DFT results

formula	space group	method	result
monoclinic FrUI$_6$	C2, No. 5	r2SCAN+U shifted to the HSE06 gap	refractive index in the long-wavelength limit 2.01; electronic contribution to the dielectric constant 4.05; refractive index at 589 nm 2.13; Δn (long-wavelength limit) 0.014; birefringence at 589 nm 0.506; absorption threshold for vertical transitions at α = 1 μm⁻¹ 1.78 eV
monoclinic MgSb$_2$Se$_4$	C2/m, No. 12	r2SCAN+rVV10	5s orbital population per Sb atom (occupied states) 2.0; centre of gravity of the occupied Sb 5s states with respect to the top of the valence band -8.43 eV; 5p orbital population per Sb atom (occupied states) 2.4; 4p orbital population per Se atom (occupied states) 4.7; centre of gravity of the occupied Se 4p states with respect to the top of the valence band -2.84 eV
rhombohedral MgCo$_2$Sn$_4$	R$\bar{3}$m, No. 166	r2SCAN meta-GGA	σ$_{abs}$/V for a small spherical nanoparticle in water at λ = 400–700 nm 15 μm²/μm³; σ$_{abs}$/V for a small spherical nanoparticle in water at λ = 700–1350 nm 6.8 μm²/μm³
CsYP2Se7	C2, monoclinic	r2SCAN+rVV10	ΔE$_f$ -0.8 eV/atom
orthorhombic FrRb$_2$PtO$_2$	Pnnm, No. 58	r2SCAN+rVV10 shifted to the HSE06 gap	refractive index in the long-wavelength limit 1.97; electronic contribution to the dielectric constant 3.88; refractive index at 589 nm 1.93; Δn (long-wavelength limit) 0.083; birefringence at 589 nm 0.134; absorption threshold for vertical transitions at α = 1 μm⁻¹ 1.71 eV
tetragonal Ca$_2$Mn$_2$Si$_2$C	I4/mmm, No. 139	r2SCAN+rVV10	absorptive part of the interband relative permittivity at 0.5 eV 48; absorptive part of the interband relative permittivity at 0.75 eV 39; absorptive part of the interband relative permittivity at 1 eV 35; absorptive part of the interband relative permittivity at 1.25 eV 24; absorptive part of the interband relative permittivity at 1.5 eV 17; absorptive part of the interband relative permittivity at 2 eV 15
triclinic C$_2$H$_6$BiN$_9$OS	P$\bar{1}$, No. 2	r2SCAN+rVV10	ΔE$_{hull}$ 437 meV/atom; atomization energy per atom 3.95 eV/atom; mass per unit volume 3.03 g/cm3; ΔE$_f$ with SOC 0.124 eV/atom
C4H6Cl4N2Te	P-1	r2SCAN meta-GGA	non-SOC r2SCAN band gap 3.54 eV
rhombohedral RaMg(CO$_3$)$_2$	R$\bar{3}$m, No. 166	r2SCAN + SOC	spin splitting ΔE$_{VB}$ 0.00 meV; valence-band linear Rashba/Dresselhaus spin-splitting coefficient 0.00 eV Å; conduction band spin-splitting energy 0.00 meV; conduction-band spin-splitting coefficient α 0.00 eV Å
rhombohedral La$_2$MnIr$_3$	R$\bar{3}$m, No. 166	r2SCAN meta-GGA	magnitude of the Mn spin magnetic moment with spin-orbit coupling 3.58 Bohr magnetons
monoclinic Hf$_3$O$_3$N$_2$	Cm, No. 8	r2SCAN shifted to the HSE06 gap	absorption threshold for vertical transitions at α = 1 μm⁻¹ 4.64 eV; calculated energy difference ΔE (absorption onset minus band gap) 0.21 eV; absorption threshold for vertical transitions at α = 10 μm⁻¹ 4.68 eV; α$_{dir}$(589 nm) 0.00 per μm; photovoltaic efficiency limit of a 0.5 μm film from direct optical transitions 0.0 %
NbO(AsO4)	Pnma	r2SCAN meta-GGA	d$_{NN}$(As–O) 1.66 Å; d$_{NN}$(Nb–O) 1.90 Å
monoclinic Rb$_3$YPu$_2$S$_6$	C2/m, No. 12	r2SCAN+rVV10	mean atomic volume 28 A^3/atom
tetragonal PtCu$_4$Zn$_5$	P4/mmm, No. 123	r2SCAN meta-GGA	mean atomic volume 13 A^3/atom
orthorhombic Y$_2$RuIrGa	Imm2, No. 44	r2SCAN meta-GGA	d$_{NN}$(Ru–Ga) 2.54 Å; d$_{NN}$(Ir–Ga) 2.59 Å; d$_{NN}$(Y–Ru) 2.95 Å
tetragonal Nb$_2$CuGa	P4/mmm, No. 123	r2SCAN meta-GGA	d$_{NN}$(Nb–Cu) 2.79 Å; d$_{NN}$(Nb–Ga) 2.79 Å